| Crystal | Space group | Case | Theory | Remark | Result |
|---|---|---|---|---|---|
| IrNi3GeSi3 | Pm | - | GGA-PBEsol | - | density of states within about 0.4 eV of the Fermi level 0.289 states/eV per atom; shear modulus (Hill average) 87.57 GPa; Young's modulus (Hill average) 227.3 GPa; Poisson's ratio (Hill average) 0.298 |
| Hf3MoC4 | R-3m | neutral molybdenum on the hafnium site (site 1 of 2), 32 atoms/cell | GGA-PBE | - | density of states within about 0.4 eV of the Fermi level 0.272 states/eV per atom |
| ScS | Immm | zirconium-on-scandium substitution, -0.75% equibiaxial strain parallel to (110), Zr doping level 25% | GGA-PBE | - | density of states within about 0.4 eV of the Fermi level 0.546 states/eV per atom |
| GeSi9C2 | P3m1 | arsenic-on-silicon substitution (site 2 of 9), As doping level: 11.1% | GGA-PBE | - | density of states within about 0.4 eV of the Fermi level 0.217 states/eV per atom |
| Hf5C2N3 | C2/m | - | r2SCAN meta-GGA | - | density of states within about 0.4 eV of the Fermi level 0.212 states/eV per atom |
| VNbO4 | P21/c | - | r2SCAN+D3(BJ) | - | density of states within about 0.4 eV of the Fermi level 0.239 states/eV per atom; spin polarisation near the Fermi level 87.54 %; largest spin moment on one atom 1.415 μB |
| MgAu2PbSn2 | R3m | Bi substituting for Pb, 1 in 4 | DFT-LDA | - | density of states within about 0.4 eV of the Fermi level 0.374 states/eV per atom |
| Nb2C | P-3m1 | - | GGA-PBEsol | - | density of states within about 0.4 eV of the Fermi level 0.514 states/eV per atom |
| bcc Cr | - | - | GGA-PBEsol | doubtful | density of states within about 0.4 eV of the Fermi level 0.728 states/eV per atom; Drude plasma energy (mean over directions) 7.357 eV; resistivity times mean free path, ρλ (mean over directions) 5.705 10⁻¹⁶ Ω m² |
| PtPdGeSi | Pmc2_1 | neutral platinum on the palladium site, 32 atoms/cell | GGA-PBE | - | density of states within about 0.4 eV of the Fermi level 0.279 states/eV per atom |
| HfZrCrN3 | P3m1 | aluminum-on-chromium substitution, substitution level 1/6 | r2SCAN+rVV10 | - | density of states within about 0.4 eV of the Fermi level 0.262 states/eV per atom; spin polarisation near the Fermi level -2.83 %; largest spin moment on one atom 2.170 μB |
| FeAu7 | I4/mmm | vanadium-on-iron substitution, substitution level 1/4 | GGA-PBEsol | - | density of states within about 0.4 eV of the Fermi level 0.737 states/eV per atom; spin polarisation near the Fermi level 28.00 %; net spin moment of the cell 0.228 μB; largest spin moment on one atom 3.120 μB |
| Si4GeC3 | P-43m | - | GGA-PBE | - | density of states within about 0.4 eV of the Fermi level 0.110 states/eV per atom |
| NiAgCu2Al2 | P4mm | lithium-on-nickel substitution, substitution level 1/4 | GGA-PBE | - | density of states within about 0.4 eV of the Fermi level 0.286 states/eV per atom |
| PdZrWS6 | Cm | - | GGA-PBE | - | density of states within about 0.4 eV of the Fermi level 0.204 states/eV per atom |
| Ni4GeSi3 | Pm | manganese-on-nickel substitution (site 3 of 4), substitution level 1/16 | GGA-PBE | - | density of states within about 0.4 eV of the Fermi level 0.314 states/eV per atom; spin polarisation near the Fermi level -5.34 %; net spin moment of the cell 0.799 μB; largest spin moment on one atom 0.836 μB |